- the gas-phase dissociation W(CO)(NO) → W(CO) + NO: CCSD(T)//ωB97X-D3(BJ) (remark: not checked against measurements; a large triples correction; spin-contaminated; a ground state's spin is unsure) bond dissociation energy at 0 K 3.56 eV
- RhCl2(OH)(g) dissociating to RhCl2(g) and OH(g): ωB97M-V//ωB97X-D3(BJ) (remark: not checked against measurements; a ground state's spin is unsure) bond dissociation energy at 0 K 2.09 eV
- F atom loss from gaseous ZrF4(PH3) to form ZrF3(PH3): r²SCAN-D4//ωB97X-D3(BJ) (remark: not checked against measurements) bond dissociation energy at 0 K 6.65 eV
- H atom loss from gaseous LuH3 to form LuH2: r²SCAN-D4//ωB97X-D3(BJ) (remark: not checked against measurements) bond dissociation energy at 0 K 2.96 eV
- gas-phase dissociation ZrMeCl3 → ZrCl3 + CH3: r²SCAN-D4//ωB97X-D3(BJ) (remark: not checked against measurements) bond dissociation energy at 0 K 2.85 eV
- the gas-phase dissociation Ru(CO)4(CNMe) → Ru(CO)4 + CNMe, CNMe: methyl isocyanide: ωB97M-V//ωB97X-D3(BJ) (remark: not checked against measurements) bond dissociation energy at 0 K 1.56 eV
- gas-phase dissociation AlMe3(NCMe) → AlMe3 + MeCN, NCMe: acetonitrile: ωB97M-V//ωB97X-D3(BJ) (remark: not checked against measurements) bond dissociation energy at 0 K 0.70 eV
- the gas-phase dissociation SiOBr2 → SiBr2 + O: r²SCAN-D4//ωB97X-D3(BJ) (remark: not checked against measurements) bond dissociation energy at 0 K 5.60 eV
- RhH(CO)2(g) dissociating to RhH(CO)(g) and CO(g): r²SCAN-D4//ωB97X-D3(BJ) (remark: not checked against measurements) bond dissociation energy at 0 K 1.87 eV
- gas-phase dissociation Zr(MeCp)2Me → Zr(MeCp)Me + MeCp: r²SCAN-D4//ωB97X-D3(BJ) (remark: not checked against measurements) bond dissociation energy at 0 K 4.41 eV
- Br atom loss from gaseous FeBr2(CO)4 to form FeBr(CO)4: ωB97M-V//ωB97X-D3(BJ) (remark: not checked against measurements; the double hybrid and the other functionals disagree) bond dissociation energy at 0 K 2.21 eV
- the gas-phase dissociation Cu(acac) → Cu + acac, acac: acetylacetonato: ωB97M-V//ωB97X-D3(BJ) (remark: not checked against measurements) bond dissociation energy at 0 K 3.41 eV
- the gas-phase dissociation MgCl(NHMe) → Mg(NHMe) + Cl: CCSD(T)//ωB97X-D3(BJ) (remark: not checked against measurements) bond dissociation energy at 0 K 4.85 eV
- the gas-phase dissociation Al(vinyl)Cl2 → Al(vinyl)Cl + Cl: B2GP-PLYP-D3(BJ)//ωB97X-D3(BJ) (remark: not checked against measurements) bond dissociation energy at 0 K 5.07 eV
- gas-phase dissociation ZnCl2(py) → ZnCl2 + pyridine, py: pyridine: PBE0-D3(BJ)//ωB97X-D3(BJ) (remark: not checked against measurements) bond dissociation energy at 0 K 1.11 eV
- the gas-phase dissociation tBu-amd → CH3C(N)NC(CH3)3 + tBu, parent molecule: the neutral radical of the N,N'-di-tert-butylacetamidinato ligand: ωB97M-V//ωB97X-D3(BJ) (remark: not checked against measurements) bond dissociation energy at 0 K 2.84 eV
- Mg + O2CH dissociation channel of the isolated Mg(O2CH) molecule: B2GP-PLYP-D3(BJ)//ωB97X-D3(BJ) (remark: not checked against measurements) bond dissociation energy at 0 K 3.88 eV
- gas-phase dissociation AlMe2(nBu) → AlMe(nBu) + CH3: CCSD(T)//ωB97X-D3(BJ) (remark: not checked against measurements) bond dissociation energy at 0 K 3.55 eV
- gas-phase dissociation AlH2(hmds) → AlH2 + hmds, hmds: bis(trimethylsilyl)amido: B2GP-PLYP-D3(BJ)//ωB97X-D3(BJ) (remark: not checked against measurements) bond dissociation energy at 0 K 4.86 eV
- gas-phase dissociation Nb(NMe2)4 → Nb(NMe2)3 + NMe2: ωB97M-V//ωB97X-D3(BJ) (remark: not checked against measurements) bond dissociation energy at 0 K 3.58 eV
- gas-phase dissociation GaF3(SMe2) → GaF2(SMe2) + F: B2GP-PLYP-D3(BJ)//ωB97X-D3(BJ) (remark: not checked against measurements) bond dissociation energy at 0 K 5.55 eV
- gas-phase dissociation Sn(OMe) → Sn + OCH3: B2GP-PLYP-D3(BJ)//ωB97X-D3(BJ) (remark: not checked against measurements; an atom's spin-orbit lowering may be too small) bond dissociation energy at 0 K 3.19 eV
- ZrF2(NH2)(g) dissociating to ZrF2(g) and NH2(g): ωB97M-V//ωB97X-D3(BJ) (remark: not checked against measurements; a ground state's spin is unsure) bond dissociation energy at 0 K 4.62 eV
- gas-phase dissociation SiH2Et → SiHEt + H: PBE0-D3(BJ)//ωB97X-D3(BJ) (remark: not checked against measurements) bond dissociation energy at 0 K 2.93 eV
- the gas-phase dissociation RhF(OH) → RhF + OH: B2GP-PLYP-D3(BJ)//ωB97X-D3(BJ) (remark: not checked against measurements) bond dissociation energy at 0 K 3.40 eV
- the gas-phase dissociation GeMe(NH2) → Ge(NH2) + CH3: CCSD(T)//ωB97X-D3(BJ) (remark: not checked against measurements) bond dissociation energy at 0 K 2.74 eV
- Y(SiH3)Cl2(g) dissociating to YCl2(g) and SiH3(g): r²SCAN-D4//ωB97X-D3(BJ) (remark: not checked against measurements) bond dissociation energy at 0 K 2.30 eV
- gas-phase dissociation Hguan → (CH3)2CHNHC(N(CH3)2)NC(CH3)2 + H, parent molecule: N,N'-diisopropyl-N'',N''-dimethylguanidine: ωB97M-V//ωB97X-D3(BJ) (remark: not checked against measurements) bond dissociation energy at 0 K 3.76 eV
- gas-phase dissociation SnCl2(SMe2) → SnCl(SMe2) + Cl: B2GP-PLYP-D3(BJ)//ωB97X-D3(BJ) (remark: not checked against measurements) bond dissociation energy at 0 K 4.02 eV
- the gas-phase dissociation AlI3 → AlI2 + I: B2GP-PLYP-D3(BJ)//ωB97X-D3(BJ) (remark: not checked against measurements) bond dissociation energy at 0 K 3.32 eV
- the gas-phase dissociation ZnCl(OtBu) → ZnCl + OtBu: ωB97M-V//ωB97X-D3(BJ) (remark: not checked against measurements) bond dissociation energy at 0 K 3.62 eV
- gas-phase dissociation SiEt(OMe) → SiEt + OCH3: r²SCAN-D4//ωB97X-D3(BJ) (remark: not checked against measurements) bond dissociation energy at 0 K 4.44 eV